1. LaAl2Si2 (I4/mmm), neutral La vacancy, 45-atom cell, from the pure elements: HSE06 hybrid DFT (remark: doubtful: it includes the strain energy of another functional's geometry) formation enthalpy 2.8 eV
2. Ca4Zn4As3PH4 (Cm): PET-OMat-S (machine-learned potential) shear modulus (VRH average) 37.96 GPa, aggregate Young's modulus Y (VRH) 92.37 GPa, Γ-point frequency of the computational cell's topmost phonon branch 1355 cm-1, ΔH_mix relative to CaZnPH (P63mc) and CaZnAsH (P63mc) 1.758 meV atom⁻¹, ν (Hill average) 0.217, polycrystalline longitudinal sound velocity 5.150 km/s
3. PtAu₄ (101) (I4/m, no. 87), 3.4 Å film: HSE06 hybrid DFT (remark: doubtful) mean density of states in a window of roughly ±0.2 eV centred on EF 0.234 states/eV per atom
4. Nb₂CSb (R-3m, no. 166): r2SCAN meta-GGA lattice parameter a 3.349 Å, lattice constant c 20.03 Å, volumetric mass density 8.182 g/cm^3, average distance from each atom to its closest neighbor 2.402 Å, minimum distance between any two atoms 2.209 Å
5. In₂AlAs₃ (P-3m1, no. 164): DFT (PBEsol) lattice parameter a 3.913 Å, lattice constant c 9.536 Å
6. Ta₂Nb₂CN (P3m1, no. 156): HSE06 hybrid DFT computed electronic band gap 0.0 eV
7. MgZn₂S₃ (Imm2, no. 44): sX-LDA computed electronic band gap 3.2 eV
8. Pb₆S₂Se₃Te (P-3m1, no. 164), In_Pb defect (site 1 of 3), 1 in 24: HSE06 hybrid DFT (remark: doubtful: the k-mesh, or the interpolation on it, may be too coarse) computed largest energy gap near the Fermi level 0.764 eV
9. Mg₃Y₃AuAgCu (P3, no. 143), neutral Bᵢ defect, 27-atom cell, from the pure elements: r2SCAN meta-GGA formation enthalpy 0.8 eV
10. Pt5GaP (P4/mmm), Ag substituting for Ga, 1 in 4: HSE06 hybrid DFT energy of substitution 2.1 eV
11. CoAu5In4 (Cm), (010) surface, 8.8 Å film: HSE06 hybrid DFT (remark: doubtful: it includes the strain energy of another functional's geometry) E_surf 0.3 J/m^2
12. AlB2-type VB2 (P6/mmm), Al substituting for V, 1 in 8: r2SCAN meta-GGA energy of substitution 2.5 eV
13. Zr4NiZn3 (P4/mmm): SevenNet-0 (machine-learned potential) enthalpy of formation -0.3 eV atom⁻¹
14. PbSnPo₂ (R-3m, no. 166): HISS (remark: doubtful: the gap is so narrow that the bands may be inverted) me* 0.08 mₑ
15. Rb₂ZnTe₂ (Ibam, no. 72), P_Te defect, 1 in 12: PBEsol+D3 (remark: doubtful: it includes the strain energy of another functional's geometry) energy of substitution 2.0 eV
16. Ga4AlN2As3 (Cm): HSE06 hybrid DFT computed electronic band gap 0.0 eV